When NiCoRh4O8 (F-43m) is calculated with r2SCAN, the bulk elastic modulus is 202 GPa.
We ran HSE06 on NbPtIn (F-43m) and found that its computed minimum vertical gap between the valence and conduction bands is 1.02 eV and its computed band gap with SOC is 0.94 eV.
We ran an optimally tuned hybrid with spin-orbit coupling on rock-salt SrO (Fm-3m) and found that its computed electronic band gap is 5.73 eV. In the lab, it shows a band gap of 5.8 eV.
When In11Ga12Ge2P23 (Pm) is calculated with r2SCANh, the cell volume per atom is 22.7 Å³/atom.